formula  case  functional  remark  result
hydroxylated monoclinic HfO2(-111), with 2.3 terminal OH and 2.3 bridging OH per nm²  reaction MoO2Cl2 → MoO2Cl* + Cl* at a full inhibitor layer of butanethiol (bound by BuSH + OH* → C4H9S* + H2O; 3.8 per nm²), 1.31 nm² cell, gas at 10 Pa  transition-state theory on rev-vdW-DF2//r2SCAN+rVV10  not checked against measurements; from a constrained structure, not a true saddle; the top may be a constrained point on the way into the layer; the top of the way in, as none of the reaction's own was located; with estimated vibrations  log10 of the rate constant of the reaction from the adsorbed state in s⁻¹ (400 °C) 7.6
W (110), bare  reaction Ru(tmm)(CO)3 → C7H5O3Ru* + H* (by C-H scission; Ru(tmm)(CO)3 = tricarbonyl(trimethylenemethane)ruthenium) at a full inhibitor layer of aniline (bound by aniline → C6H6N* + ½ H2; 2.7 per nm²), less one molecule per cell,, 1.48 nm² surface unit cell, gas-phase pressure of 10 Pa  transition-state theory on optB88-vdW//r2SCAN+rVV10  not checked against measurements; assumes that the H is carried off; with estimated vibrations  log10 of the net rate per site in s⁻¹, ignoring competing reactions (150 °C) 4.2; log10 of the net rate per site in s⁻¹, ignoring competing reactions (250 °C) 4.2; log10 of the net rate per site in s⁻¹, ignoring competing reactions (350 °C) 4.1
methylated a-SiO2 (SiOCH model) with 2.8 Si-CH3 and 1.4 OH per nm²  reaction O-H* + CCTBA → O-Co2(CO)6(C6H10·H)* (CCTBA = dicobalt hexacarbonyl tert-butylacetylene), surface cell area 1.45 nm²  rev-vdW-DF2//r2SCAN+rVV10  r2SCAN+rVV10 missed its lab check on barriers; a lower path may exist; one patch of a glass that a learned potential made; the slab may have a lower form  activation barrier (from the adsorbed state) 1.94 eV; transition-state energy (relative to the separated reactants) 1.28 eV
Co (0001), bare  reaction CoCp(CO)2 → Co(CO)2* + C5H5* (CoCp(CO)2 = dicarbonyl(cyclopentadienyl)cobalt) at a full inhibitor layer of acetylacetone (enol) (bound by Hacac → C5H7O2* + ½ H2; 2.7 per nm²), less one molecule per cell,, surface cell area 1.47 nm²  r2SCAN+rVV10  not checked against measurements; other bonds change too  reaction energy (from the separated reactants to the adsorbed products) -1.55 eV
Ru (0001), bare  reaction [C4H10O3Si]* + Ru(tmm)(CO)3 → [C4H10O3Si]Ru(tmm)(CO)2* + CO (Ru(tmm)(CO)3 = tricarbonyl(trimethylenemethane)ruthenium) at a full inhibitor layer of butyltrihydroxysilane (bound by Si(nBu)(OH)3 → SiC4H11O3* + ½ H2; 5.1 per nm²), less one molecule per cell,, surface cell area 1.57 nm²  optB88-vdW//r2SCAN+rVV10  not checked against measurements; the reference layer relaxed to a lower form  transition-state energy (relative to the separated reactants) 1.75 eV; activation barrier (from the adsorbed state) 2.45 eV; reaction energy (from the separated reactants to the adsorbed products) 1.69 eV; reaction energy (from the separated reactants to the separated products) 1.87 eV
clean TiN (100) facet  inhibitor layer of p-toluidine (bound by toluidine → C7H8N* + ½ H2), surface cell area 1.78 nm²  optB88-vdW//r2SCAN+rVV10  r2SCAN+rVV10 missed its lab check on layers' densities and losses  saturation coverage (until sites run out or further molecules gain over 0.8 eV less than the first) 5.6 molecules per nm²
bare Rh(111)  reaction MoO2Cl2 → MoOCl2* + O* at a full inhibitor layer of aniline (bound by aniline → C6H6N* + ½ H2; 3.0 per nm²), 0.99 nm² cell  optB88-vdW//r2SCAN+rVV10  not checked against measurements; its electronic state is in doubt; r2SCAN+rVV10's magnetism here may be an artefact  reaction energy (from the separated reactants to the adsorbed products) -0.21 eV
a-Al2O3 with a surface OH coverage of 7.2 per nm²  bis(acetylacetonato)dicarbonylruthenium adsorbed, 2.22 nm² surface unit cell, gas-phase pressure of 10 Pa  transition-state theory on ωB97M-V//r2SCAN+rVV10  not checked against measurements; one patch of a glass that a learned potential made; the slab has a lower form  log10 of the equilibrium fractional coverage by the intact molecule, ignoring reactions (250 °C) -3.0
hydroxylated wurtzite ZnO(0001), with 5.6 bridging OH per nm²  reaction O-[C3H9Si]* + MoO2Cl2 → O-MoOCl2(O[C3H9Si])* at a full inhibitor layer of (dimethylamino)trimethylsilane (bound by SiMe3(NMe2) + H* → SiC3H9* + C2H7N; 2.8 per nm²), less one molecule per cell,, 1.44 nm² cell, gas at 10 Pa  transition-state theory on optB88-vdW//r2SCAN+rVV10  not checked against measurements; an unconfirmed saddle; other bonds change too; the polar slab has an unscreened field; the product can fall back, so it assumes a further step that takes 1 s; with estimated vibrations  log10 of the net rate per site in s⁻¹, ignoring competing reactions (250 °C) -8.8; log10 of the net rate per site in s⁻¹, ignoring competing reactions (400 °C) -4.2; log10 of the net rate per site in s⁻¹, ignoring competing reactions (550 °C) -4.2
disordered RuO2 layer on Ru(0001), with 3.8 OH per nm² (a model of ruthenium's native oxide), carrying the product of O-H* + Mo(NMe2)4 → O-Mo(NMe2)3* + HNMe2  H2 adsorbed, surface cell area 1.57 nm²  r2SCAN+rVV10  not checked against measurements; one patch of a glass that a learned potential made; the precursor's own reaction is doubtful  molecular adsorption energy (negative if bound) -0.09 eV
bare Cu(111)  reaction HfCl4 → HfCl3* + Cl* at a full inhibitor layer of diethyl disulfide (bound by Et2S2 → 2 C2H5S*; 2.7 per nm²), 1.48 nm² cell  r2SCAN+rVV10  an unconfirmed saddle; the inhibitors move aside, over an unknown barrier  Bader charge of the reacting Cu atom at the transition state 0.01 e; Bader charge of the reacting Hf atom at the transition state 2.35 e; Bader charge of the reacting Cl atom at the transition state -0.58 e
wurtzite-type CoO(0001) surface with a bridging OH coverage of 5.7 nm⁻² (model of the native oxide of Co)  tricarbonyl(cycloheptatriene)molybdenum adsorbed, surface cell area 1.40 nm²  transition-state theory on HSE06-D3(BJ)//r2SCAN+rVV10  not checked against measurements; includes a rearrangement of the surface; the adsorbed molecule has a nearly broken bond  Arrhenius activation energy of molecular desorption (250 °C) 1.17 eV; log10 of the rate constant of molecular desorption in s⁻¹ (150 °C) 3.7; log10 of the rate constant of molecular desorption in s⁻¹ (250 °C) 6.3; log10 of the rate constant of molecular desorption in s⁻¹ (350 °C) 8.1; log10 of the rate constant of molecular desorption in s⁻¹ (450 °C) 9.4
amorphous Ta2O5 (4.7 OH per nm²) that has undergone O-H* + MoO2Br2 → O-MoO2Br* + HBr  reaction MoO2Br* + H2 → MoHOBr(OH)*, surface cell area 1.27 nm²  rev-vdW-DF2//r2SCAN+rVV10  not checked against measurements; one patch of a glass that a learned potential made; the precursor's own reaction is doubtful; the reference surface relaxed to a lower form; the slab has a lower form  activation barrier (from the adsorbed state) 1.62 eV; transition-state energy (relative to the separated reactants) 1.52 eV; reaction energy (from the separated reactants to the adsorbed products) 0.60 eV
Si0.5Ge0.5(100), with OH on each dimer's Si and H on its Ge, on alternate sides of the row  MoCl5 adsorbed on a full inhibitor layer of (dimethylamino)trimethylsilane (bound by SiMe3(NMe2) + H* → SiC3H9* + C2H7N; 3.3 per nm²), 1.22 nm² cell  transition-state theory on r2SCAN+rVV10  not checked against measurements; one random arrangement of the alloy; with estimated vibrations  Arrhenius activation energy of molecular desorption (400 °C) 0.60 eV; log10 of the prefactor of molecular desorption in s⁻¹ (400 °C) 16.5; log10 of the rate constant of molecular desorption in s⁻¹ (250 °C) 10.7; log10 of the rate constant of molecular desorption in s⁻¹ (400 °C) 12.0; log10 of the rate constant of molecular desorption in s⁻¹ (550 °C) 12.8
bare Mo(110)  reaction Ta(NtBu)(NMe2)3 → Ta(NtBu)(NMe2)2* + NMe2* (Ta(NtBu)(NMe2)3 = (tert-butylimido)tris(dimethylamido)tantalum) at a full inhibitor layer of aniline (bound by aniline → C6H6N* + ½ H2; 2.6 per nm²), less one molecule per cell,, 1.54 nm² cell, gas at 10 Pa  transition-state theory on optB88-vdW//r2SCAN+rVV10  not checked against measurements; from a constrained structure, not a true saddle; its electronic state is in doubt; the product can fall back, so it assumes a further step that takes 1 s; with estimated vibrations  log10 of the net rate per site in s⁻¹, ignoring competing reactions (150 °C) 1.0; log10 of the net rate per site in s⁻¹, ignoring competing reactions (250 °C) -2.4; log10 of the net rate per site in s⁻¹, ignoring competing reactions (350 °C) -5.0
Si(100)-2×1:H, with a single H on every dimer atom  reaction Si-H* + Mo(NtBu)2(NMe2)2 → Si-NMe2* + MoH(NtBu)2(NMe2) (Mo(NtBu)2(NMe2)2 = bis(tert-butylimido)bis(dimethylamido)molybdenum), surface cell area 2.36 nm²  HSE06-D3(BJ)//r2SCAN+rVV10  r2SCAN+rVV10 missed its lab check on barriers; a lower path may exist  activation barrier (from the adsorbed state) 0.84 eV; transition-state energy (relative to the separated reactants) 0.00 eV
pristine cubic TaN(100), distorted  MoCl5 adsorbed on a full inhibitor layer of (dimethylamino)trimethylsilane (bound by SiMe3(NMe2) → SiC5H14N* + ½ H2; 1.9 per nm²), 1.54 nm² surface unit cell, gas-phase pressure of 10 Pa  transition-state theory on rev-vdW-DF2//r2SCAN+rVV10  not checked against measurements; its electronic state is in doubt; the ideal slab's distortion is peculiar to this cell; with estimated vibrations  log10 of the equilibrium fractional coverage by the intact molecule, ignoring reactions (400 °C) 0.0
bare (001) face of TiSi2 in the C54 structure (Strukturbericht notation)  reaction C5H7O2* + H2O → Hacac + OH* at a full inhibitor layer of acetylacetone (enol) (bound by Hacac → C5H7O2* + H*; 2.6 per nm²), 1.57 nm² surface unit cell, gas-phase pressure of 10 Pa  transition-state theory on optB88-vdW//r2SCAN+rVV10  r2SCAN+rVV10 missed its lab check on layers' densities and losses; includes a rearrangement of the surface; the slab has a lower form  Arrhenius activation energy of the reaction from the adsorbed state (250 °C) 0.56 eV; log10 of the rate constant of the reaction from the adsorbed state in s⁻¹ (250 °C) 8.5
a-InGaZnO4 with a surface OH coverage of 6.9 per nm²  reaction Ru(dmbd)(CO)3 → RuC9H10O3* (in which its C bonds to the surface's O; Ru(dmbd)(CO)3 = tricarbonyl(2,3-dimethylbutadiene)ruthenium), surface cell area 1.16 nm²  r2SCAN+rVV10  one patch of a glass that a learned potential made; the slab has a lower form  Bader charge of the reacting Ga atom at the transition state 1.93 e; Bader charge of the reacting C atom at the transition state 1.12 e
Cu2O(100) with 5.6 bridging OH per nm² (a model of copper's native oxide), carrying the product of Ru(C6H6)(chd) → C12H13Ru* + H* (by C-H scission, and then H2O leaves to the gas, taking the surface's OH with it)  H2 adsorbed, surface cell area 1.43 nm²  HSE06-D3(BJ)//r2SCAN+rVV10  not checked against measurements; the precursor's own reaction is doubtful  molecular adsorption energy (negative if bound) -0.12 eV
Ir (111), bare  reaction MoO2Cl2 → MoO2Cl* + Cl* at a full inhibitor layer of (dimethylamino)trimethylsilane (bound by SiMe3(NMe2) → SiC5H14N* + ½ H2; 1.9 per nm²), less one molecule per cell,, 1.59 nm² surface unit cell, gas-phase pressure of 10 Pa  transition-state theory on optB88-vdW//r2SCAN+rVV10  not checked against measurements; with estimated vibrations  Arrhenius activation energy of the reaction from the adsorbed state (400 °C) 0.05 eV; log10 of the rate constant of the reaction from the adsorbed state in s⁻¹ (400 °C) 12.9; log10 of the reverse rate constant in s⁻¹ (400 °C) 12.0; log10 of the forward rate per site in s⁻¹, ignoring the reverse reaction (400 °C) 4.2